* ScAl3O6 [R3, No. 146], neutral V_Al defect (site 3 of 3), 40-atom cell: DFT (PBEsol) mean radial displacement of the defect's first coordination shell (positive outward) 0.187 Å, max. displacement of host atoms 0.399 Å
* Cu2InGaS4 [I-4, No. 82], neutral V_Cu defect (site 1 of 2), 32-atom cell: DFT (PBE) mean radial displacement of the defect's first coordination shell (positive outward) -0.042 Å, max. displacement of host atoms 0.076 Å
* LaYO3 [P2/m], neutral La vacancy, 30-atom cell: r2SCAN meta-GGA mean radial displacement of the defect's first coordination shell (positive outward) 0.386 Å, max. displacement of host atoms 1.799 Å
* ordered W0.5Mo0.5O3 [P4mm, No. 99], neutral V_O defect (next to 1 Mo), 32-atom cell: DFT (PBE) mean radial displacement of the defect's first coordination shell (positive outward) 0.529 Å, max. displacement of host atoms 0.529 Å
* HfSiC2 [Cmc21, No. 36], neutral V_C defect (next to 3 Hf and 1 Si), under +1.5% of biaxial strain in the (10-10) plane (on the ordered crystal's own axes), 32-atom cell: DFT (PBEsol) mean radial displacement of the defect's first coordination shell (positive outward) -0.133 Å, max. displacement of host atoms 0.217 Å
* K2TaNbO6 [Amm2], neutral O vacancy (site 3 of 5), 30-atom cell: r2SCAN meta-GGA mean radial displacement of the defect's first coordination shell (positive outward) 0.082 Å, max. displacement of host atoms 0.154 Å
* Sn3Se2Te [P-3m1, No. 164], neutral V_Sn defect (next to 3 Se and 3 Te), 24-atom cell: DFT (PBEsol) mean radial displacement of the defect's first coordination shell (positive outward) -0.007 Å, max. displacement of host atoms 0.209 Å
* rock salt MgS [Fm-3m, No. 225], neutral V_S defect, 54-atom cell: r2SCAN meta-GGA mean radial displacement of the defect's first coordination shell (positive outward) -0.070 Å, max. displacement of host atoms 0.070 Å
* HfZr3O8 [I-42m], neutral Zr vacancy (8-fold site), 24-atom cell: r2SCAN meta-GGA mean radial displacement of the defect's first coordination shell (positive outward) 0.145 Å, max. displacement of host atoms 0.265 Å
* Hf5Ga3 [P63/mcm, No. 193], neutral V_Ga defect, 32-atom cell: DFT (PBE) mean radial displacement of the defect's first coordination shell (positive outward) -0.018 Å, max. displacement of host atoms 0.130 Å
* rutile VO2 [P42/mnm], neutral V vacancy, 24-atom cell: DFT (PBEsol) mean radial displacement of the defect's first coordination shell (positive outward) 0.117 Å, max. displacement of host atoms 0.294 Å
* BiTeCl [P63mc, No. 186], neutral V_Te defect, under +1.6% of biaxial strain in the (0001) plane (on the ordered crystal's own axes), 24-atom cell: PBE+D3(BJ) mean radial displacement of the defect's first coordination shell (positive outward) -0.230 Å, max. displacement of host atoms 0.400 Å
* MnNiTi2O6 [R3, No. 146], neutral V_Mn defect, 40-atom cell: DFT (PBE) mean radial displacement of the defect's first coordination shell (positive outward) 0.113 Å, max. displacement of host atoms 0.227 Å
* rock-salt CsCl [Fm-3m], neutral Cs vacancy, 32-atom cell: DFT (PBEsol) mean radial displacement of the defect's first coordination shell (positive outward) 0.169 Å, max. displacement of host atoms 0.169 Å
* NaH [I4/mmm, No. 139], neutral V_Na defect, under +1% of biaxial strain in the (001) plane, 32-atom cell: DFT (PBE) mean radial displacement of the defect's first coordination shell (positive outward) 0.174 Å, max. displacement of host atoms 0.185 Å
* MoN [P63/mmc, No. 194], neutral V_Mo defect (site 1 of 2), 32-atom cell: DFT (PBEsol) mean radial displacement of the defect's first coordination shell (positive outward) 0.029 Å, max. displacement of host atoms 0.166 Å
* MoSiC2 [P3m1], neutral Si vacancy (site 1 of 2), 32-atom cell: r2SCAN meta-GGA mean radial displacement of the defect's first coordination shell (positive outward) 0.230 Å, max. displacement of host atoms 0.235 Å
* Sn2GeSiO8 [Pmmm, No. 47], neutral Ge_Sn defect (site 2 of 2), 24-atom cell: DFT (PBE) mean radial displacement of the defect's first coordination shell (positive outward) -0.095 Å, max. displacement of host atoms 0.116 Å
* moissanite-6H (SiC), neutral V_C defect (site 1 of 3), 48-atom cell: DFT (PBE) mean radial displacement of the defect's first coordination shell (positive outward) 0.042 Å, max. displacement of host atoms 0.068 Å
* Hf3Ge3N8 [Imm2, No. 44], neutral Ge_Hf defect (4-fold site), 28-atom cell: DFT (PBE) mean radial displacement of the defect's first coordination shell (positive outward) -0.080 Å, max. displacement of host atoms 0.110 Å
* PbAs2Se2Te2 [R-3m, No. 166], neutral As_Pb defect, 28-atom cell: rVV10 mean radial displacement of the defect's first coordination shell (positive outward) -0.146 Å, max. displacement of host atoms 0.220 Å
* SrLaFe2O6 [R32, No. 155], neutral La_Fe defect, 40-atom cell: DFT (PBEsol) mean radial displacement of the defect's first coordination shell (positive outward) 0.244 Å, max. displacement of host atoms 0.487 Å
* BaCaNb2O6 [Amm2, No. 38], neutral V_O defect (6-fold site), 30-atom cell: DFT (PBE) mean radial displacement of the defect's first coordination shell (positive outward) -0.001 Å, max. displacement of host atoms 0.133 Å
* ordered In0.2Al0.8N [R-3m, No. 166], neutral V_Al defect (site 2 of 2), 40-atom cell: r2SCAN meta-GGA mean radial displacement of the defect's first coordination shell (positive outward) 0.089 Å, max. displacement of host atoms 0.090 Å